crystal; theory; remark; result
ErGa3 on c-BN(001); r2SCAN with HSE06 band edges; "this method failed its lab check; 4f levels left out"; "electron barrier height 3.19 eV; hole barrier height 2.59 eV"
Ti3AlC(100)/Ti4O5(001) stack; r2SCAN+rVV10; -; "work of separation per unit area 3.91 J m⁻²; shortest interatomic distance across the interface 2.04 angstrom; work function of Ti3AlC minus that of Ti4O5 2.34 eV"
ML Bi2Te3 supported on V(100); r2SCAN+rVV10; the sheet didn't stay whole; "work per unit area to rigidly separate the interface 4.236 J m⁻²; interfacial separation d_int 1.839 angstrom; WF of the contact 3.870 eV; sheet-induced vacuum level shift 0.828 eV"
β-silicon nitride-structured Si3N4(0001) with an Al(111) overlayer; r2SCAN+rVV10 with HSE06 band edges; -; electron barrier height 3.36 eV
SrF2(111) with an Al3Sc(111) overlayer; r2SCAN+rVV10; -; equilibrium interface separation deq 2.05 angstrom
FeRh(110)/ThRh3(110) stack; r2SCAN+rVV10; -; "work of separation per unit area 4.44 J m⁻²; shortest interatomic distance across the interface 2.45 angstrom; work function of FeRh minus that of ThRh3 0.71 eV"
interface of Zn0.1875Mg0.8125S0.0625Se0.9375 with InP, strained to InP (110); HSE06 + SOC; this method failed a lab check: barrier for electrons; conduction band offset Ec(InP) − Ec(Zn0.1875Mg0.8125S0.0625Se0.9375) -0.627 eV
MoTeSe/ZrSSe vdW heterojunction; r2SCAN+rVV10 with HSE06 band edges; -; conduction band offset Ec(MoTeSe) − Ec(ZrSSe) 0.720 eV